Computed values

1. monoclinic In₈Te₂Se₃S₃ (space group Pm, monoclinic): PBE+D3(BJ) lattice parameter a 6.969 angstrom, b-axis length 4.041 angstrom, c lattice constant 16.78 angstrom, density ρ 5.296 g/cm3, average nearest-neighbor distance 2.614 angstrom, cell angle beta (conventional cell) 90.64 degrees
2. hexagonal GeSb4Te7 (space group P-3m1), -1.6% biaxial strain in the (0001) plane: rVV10 lattice parameter a 4.308 angstrom, c lattice constant 24.36 angstrom, density ρ 6.163 g/cm3, average nearest-neighbor distance 3.055 angstrom, minimum distance from Sb to its nearest neighbors 3.039 angstrom, d_max from Sb to its first coordination shell 3.235 angstrom; vs measured: unstrained GeSb4Te7 (hexagonal, P-3m1): a = 4.21, c = 23.65 Å; unstrained GeSb4Te7 (trigonal, P-3m1): density 6.503 g/cm³ (calculated from lattice parameters)
3. LuGa2AlO6 (space group Cm), +3% biaxial strain in the (001) plane: DFT-PBE lattice parameter a 13.11 angstrom, b-axis length 3.253 angstrom, c lattice constant 5.886 angstrom, density ρ 5.954 g/cm3, average nearest-neighbor distance 1.883 angstrom, minimum distance from O to its nearest neighbors 1.759 angstrom
4. Cd3HgS2Se2 (space group Pmm2), +0.75% biaxial strain in the (100) plane: DFT-PBEsol lattice parameter a 4.189 angstrom, b-axis length 4.255 angstrom, c lattice constant 11.98 angstrom, density ρ 5.908 g/cm3, average nearest-neighbor distance 2.573 angstrom, minimum distance from Hg to its nearest neighbors 2.569 angstrom
5. orthorhombic Mn-Co-Pt-Ni compound MnCoPtNi (space group Pmmm, orthorhombic), +1.5% (001) biaxial strain: DFT-PBE lattice parameter a 3.736 angstrom, b-axis length 3.750 angstrom, c lattice constant 3.679 angstrom, density ρ 11.85 g/cm3, average nearest-neighbor distance 2.622 angstrom, minimum distance from Ni to its nearest neighbors 2.622 angstrom
6. Sc2ZnSi (space group P4/mmm), at 1.5 GPa: DFT-PBEsol lattice parameter a 3.323 angstrom, c lattice constant 6.260 angstrom, density ρ 4.406 g/cm3, average nearest-neighbor distance 2.819 angstrom, minimum distance from Si to its nearest neighbors 2.814 angstrom, d_max from Si to its first coordination shell 3.323 angstrom
7. monoclinic AgCuCr₂Se₄ (silver copper chromium selenide) (space group Cm, monoclinic), +3% (001) biaxial strain: DFT (LDA) lattice parameter a 13.51 angstrom, b-axis length 3.757 angstrom, c lattice constant 6.159 angstrom, density ρ 6.397 g/cm3, average nearest-neighbor distance 2.441 angstrom, minimum distance from Se to its nearest neighbors 2.400 angstrom
8. orthorhombic V₂CrCSb (space group Cmcm, orthorhombic): DFT-PBE lattice parameter a 3.085 angstrom, b-axis length 11.31 angstrom, c lattice constant 7.758 angstrom
9. hexagonal W₅MoN₆ (tungsten molybdenum nitride) (space group P-6m2, hexagonal), at p = 10 GPa: DFT-PBE lattice parameter a 2.843 angstrom, c lattice constant 17.30 angstrom, density ρ 15.07 g/cm3, average nearest-neighbor distance 2.174 angstrom, minimum distance from W to its nearest neighbors 2.146 angstrom, d_max from W to its first coordination shell 2.193 angstrom
10. orthorhombic hafnium silicate (space group Pmmm, orthorhombic), at p = 5 GPa: DFT-r2SCAN lattice parameter a 2.943 angstrom, b-axis length 6.356 angstrom, c lattice constant 6.491 angstrom, density ρ 7.400 g/cm3, average nearest-neighbor distance 1.874 angstrom, mean Hf-site bond distance (CN = 6) 2.003 angstrom; vs measured: HfSiO4 (phase not stated) at ambient pressure: density 6.97 g/cm³
11. B3As2Sb (space group P3m1), -2.4% uniaxial strain along [0001]: DFT-PBEsol lattice parameter a 3.503 angstrom, c lattice constant 8.358 angstrom, density ρ 5.684 g/cm3, average nearest-neighbor distance 2.069 angstrom, minimum distance from As to its nearest neighbors 2.021 angstrom, d_max from As to its first coordination shell 2.119 angstrom
12. monoclinic Ga₂AlN₃ (gallium aluminum nitride) (space group Cm, monoclinic), -0.75% (001) biaxial strain: DFT-PBE lattice parameter a 11.64 angstrom, b-axis length 3.164 angstrom, c lattice constant 7.600 angstrom, density ρ 5.119 g/cm3, average nearest-neighbor distance 1.923 angstrom, minimum distance from Al to its nearest neighbors 1.896 angstrom